Simulation summary

| formula | theory | minimum adsorbate–surface C–W distance [angstrom] | longest intra-adsorbate C-C bond length [angstrom] |
|---|---|---|---|
| cyclic CH$_{2}$CH$_{2}$CH$_{2}$CHCHCH adsorbed on the W(110) surface | rev-vdW-DF2 | 2.16 | 1.54 |